Compound  Symmetry  Functional  Result  experimental value
TaTiMoP3  P3m1  GGA-PBEsol  heat of formation -0.98 eV per atom  -
Ba₂N  R3̄m  GGA-PBEsol  calculated density 4.812 g cm⁻³; mean distance to the closest neighbouring atom 2.704 Å; lattice parameter a 3.921 Å; length of lattice vector c 22.45 Å; average Ba-site bond length (3 nearest neighbors) 2.704 Å  a = 4.029, c = 22.425 Å (293 K)